{"formula": "tetragonal MgInGaTe4", "sg": "I-4", "xc": "r²SCAN", "second-order elastic constant C13 [GPa]": 21.00, "second-order elastic constant C33 [GPa]": 41.12, "second-order elastic constant C44 [GPa]": 21.28, "VRH Poisson's ratio": 0.261, "speed of sound (longitudinal, polycrystalline) [km/s]": 3.111, "aggregate shear-wave velocity VS [km/s]": 1.770}
{"formula": "tetragonal SrYNO", "sg": "P4/mmm", "xc": "PBEsol", "second-order elastic constant C13 [GPa]": 58.67, "second-order elastic constant C33 [GPa]": 221.8, "second-order elastic constant C44 [GPa]": 81.64, "VRH Poisson's ratio": 0.215, "speed of sound (longitudinal, polycrystalline) [km/s]": 6.711, "aggregate shear-wave velocity VS [km/s]": 4.043}
{"formula": "hexagonal ZrN", "sg": "P6_3/mmc", "xc": "r²SCAN", "second-order elastic constant C13 [GPa]": 122.1, "second-order elastic constant C33 [GPa]": 546.3, "second-order elastic constant C44 [GPa]": 112.9, "VRH Poisson's ratio": 0.254, "speed of sound (longitudinal, polycrystalline) [km/s]": 7.998, "aggregate shear-wave velocity VS [km/s]": 4.596, "observed": "ZrN (Fm-3m): Poisson's ratio = 0.25"}
{"formula": "tetragonal ZnZrNi2", "sg": "P4/mmm", "xc": "PBEsol", "second-order elastic constant C13 [GPa]": 147.9, "second-order elastic constant C33 [GPa]": 216.9, "second-order elastic constant C44 [GPa]": 45.39, "polarization-averaged intraband plasma energy [eV]": 4.925, "basal-plane Drude plasma energy ħω_p [eV]": 5.056, "Drude plasma energy ħω_p along the c axis [eV]": 4.653}
{"formula": "trigonal HfPt2S4Se2", "sg": "P-3m1", "xc": "BEEF-vdW", "remark": "doubtful: it relaxed to a cell whose proportions differ from the given one's by over 8%", "second-order elastic constant C13 [GPa]": 7.10, "second-order elastic constant C33 [GPa]": 13.22, "second-order elastic constant C44 [GPa]": 3.48, "VRH Poisson's ratio": 0.244}
{"formula": "Ta2VRh", "sg": "P4/mmm", "xc": "PBEsol", "second-order elastic constant C13 [GPa]": 182.9, "second-order elastic constant C33 [GPa]": 342.0, "second-order elastic constant C44 [GPa]": 79.76, "polarization-averaged intraband plasma energy [eV]": 4.601, "basal-plane Drude plasma energy ħω_p [eV]": 4.969, "Drude plasma energy ħω_p along the c axis [eV]": 3.759}
{"formula": "MoAl", "sg": "P4/nmm", "xc": "PBEsol", "second-order elastic constant C13 [GPa]": 131.6, "second-order elastic constant C33 [GPa]": 260.3, "second-order elastic constant C44 [GPa]": 130.4, "VRH Poisson's ratio": 0.252, "speed of sound (longitudinal, polycrystalline) [km/s]": 6.843, "aggregate shear-wave velocity VS [km/s]": 3.939}
{"formula": "trigonal HfZrPtS6", "sg": "P3m1", "xc": "rVV10", "second-order elastic constant C13 [GPa]": 15.30, "second-order elastic constant C33 [GPa]": 41.69, "second-order elastic constant C44 [GPa]": 12.93, "VRH Poisson's ratio": 0.236}
{"formula": "tetragonal CsNaMg2As2", "sg": "P4mm", "xc": "PBEsol", "second-order elastic constant C13 [GPa]": 11.87, "second-order elastic constant C33 [GPa]": 24.86, "second-order elastic constant C44 [GPa]": 4.81, "VRH Poisson's ratio": 0.276, "speed of sound (longitudinal, polycrystalline) [km/s]": 3.257, "aggregate shear-wave velocity VS [km/s]": 1.813}
{"formula": "HgZn5S4Te2", "sg": "R3", "xc": "PBEsol", "second-order elastic constant C13 [GPa]": 38.21, "second-order elastic constant C33 [GPa]": 121.3, "second-order elastic constant C44 [GPa]": 21.56, "VRH Poisson's ratio": 0.317, "speed of sound (longitudinal, polycrystalline) [km/s]": 4.240, "aggregate shear-wave velocity VS [km/s]": 2.197}
{"formula": "tetragonal MgTaIr2", "sg": "I4/mmm", "xc": "PBEsol", "second-order elastic constant C13 [GPa]": 182.5, "second-order elastic constant C33 [GPa]": 375.3, "second-order elastic constant C44 [GPa]": 129.8, "polarization-averaged intraband plasma energy [eV]": 4.965, "basal-plane Drude plasma energy ħω_p [eV]": 1.688, "Drude plasma energy ħω_p along the c axis [eV]": 8.261}
{"formula": "rhombohedral AgLi4NBr2", "sg": "R-3m", "xc": "PBEsol", "second-order elastic constant C13 [GPa]": 28.72, "second-order elastic constant C33 [GPa]": 71.83, "second-order elastic constant C44 [GPa]": 15.91, "VRH Poisson's ratio": 0.320, "speed of sound (longitudinal, polycrystalline) [km/s]": 3.983, "aggregate shear-wave velocity VS [km/s]": 2.049}